Task: estimate the r2SCAN with spin-orbit coupling, by independent particles and with the shift to HSE06's gap, where absorption reaches 1 per μm result for Sr₄Al₆O₁₂Te (space group #217) (gap: HSE06, wavelength: 589, thickness: 500).
Answer: optical absorption edge (taken at α = 1 μm⁻¹, SOC included) 3.62 eV

Q: What does PBEsol, quasi-harmonic to first order give for TiRh5Ir4 (space group R-3m)?
A: The mean linear thermal expansivity at 300 K calculated with the PBEsol functional is 7.2 ×10⁻⁶ K⁻¹, the PBEsol mean coefficient of linear thermal expansion (CLTE) between 300 and 1000 K is 7.7 ×10⁻⁶ K⁻¹, the GGA-PBEsol mean Grüneisen coefficient at 300 K is 2.31 and the PBEsol thermal pressure coefficient at 300 K is 6.71 MPa/K.

Q: What does HSE06 give for ZrSn(BO₃)₂ (space group #148)?
A: The calculated minimum vertical gap between the valence and conduction bands is 4.64 eV.

Task: estimate the HSE06 result for ErGeNbO₆ (space group #149) (remark: 4f levels left out).
Answer: calculated VBM–CBM gap 4.67 eV